[r2SCAN on r2SCAN+rVV10 geometries] Mo(110), with half a layer of O in threefold hollows (2×1), surface Mo atom (bonded to O and 10 Mo, and to In of the adsorbate; 1.1 Å below the adsorbate-free surface's top heavy atom) beside reacted InMe3 (split into CH3In (on Mo) and 2 × CH3 (on Mo)), coverage 0.89 per nm² (remark: other products may be lower): Bader charge of Mo (ground state) = 0.40 e, Bader charge of Mo (with the core hole, counting its charge) = -0.04 e